r2SCAN meta-GGA predicts that SrNi4Sb2 (space group R-3m) has a strontium electric field gradient (Vzz) of -1.51 ×10²¹ V/m², an asymmetry parameter of the electric field gradient at Sr of 0.00, a Sr quadrupolar coupling constant CQ (absolute value) of 11.2 MHz, a highest Sr NQR frequency of 1.86 MHz, an antimony electric field gradient (Vzz) of -9.36 ×10²¹ V/m² and an asymmetry parameter of the electric field gradient at Sb of 0.00.